crystal, case, theory, remark, A_iso(¹³⁹La) [MHz], ¹³⁹La dipolar hyperfine term A_dip (A∥ = A_iso + 2A_dip) [MHz]
A-type La2O3, "N-for-O substitution complexed with a Si-for-La substitution (NO–SiLa), charge -1, spin 1/2, on the O site with 4 La at a mean 2.39 Å, about C1 symmetry, nucleus: La with 7 O at 2.41 to 2.94 Å, with the most spin", PBEsol on HSE06 geometries, this charge is never the stable one; the cell is far too small for this state; the isotropic part lacks core polarization, 37.8, 10.6